When the first transition state in the aqueous cleavage of the Sn-O bond of SnF3-OSi(OH)3 (a cluster model of a silicate of Sn) by HF with H3O⁺ (3 further explicit waters, etchant at 1 mol/L, its parts already together, a path on which the metal first binds the new group; at this point: Sn-F forms and H transfer) is calculated with ωB97M-V/SMD//B3LYP-D4, the Sn-O WBO (bond to leaving group) is 0.57, the IAO partial charge of the central Sn is 2.08 e, the IAO charge q(O) of the leaving atom is -1.03 e and the Wiberg bond order of the Sn–F bond being formed is 0.23.

We ran ωB97M-V/SMD//B3LYP-D4 on the intermediate state in Sn-O bond cleavage by H₃PO₄(aq) in SnO₂ modeled as the cluster Sn(OH)₃-OSn(OH)₃ (6 further explicit waters, etchant at 1 mol/L, a path on which the metal first binds the new group; at this point: with the bond whole and a new group other than water on the metal) and found that its Sn-O WBO (bond to leaving group) is 0.42, its IAO partial charge of the central Sn is 1.96 e and its IAO charge q(O) of the leaving atom is -0.86 e.

We ran ωB97M-V/SMD//B3LYP-D4 on the second intermediate in the aqueous cleavage of the Sn-O bond of Sn(OH)3-OSn(OH)2CH3 (a cluster model of a tin-oxo resist) by HF2⁻ (3 further explicit waters, etchant at 1 mol/L, a path on which the metal first binds the new group; at this point: with the bond whole and a new group other than water on the metal) and found that its Sn-O WBO (bond to leaving group) is 0.34, its IAO partial charge of the central Sn is 2.01 e and its IAO charge q(O) of the leaving atom is -0.85 e.

We ran ωB97M-V/SMD//B3LYP-D4 on the second intermediate state on the reaction path for Sn–O bond rupture by H₃PO₄ in water-solvated Sn(OH)₃-OSn(OH)₃ (cluster model for SnO₂) (2 further explicit waters, etchant at 1 mol/L, a path on which the metal first binds the new group; at this point: with the bond whole and a new group other than water on the metal) and found that its Sn-O WBO (bond to leaving group) is 0.37, its IAO partial charge of the central Sn is 1.96 e and its IAO charge q(O) of the leaving atom is -0.84 e.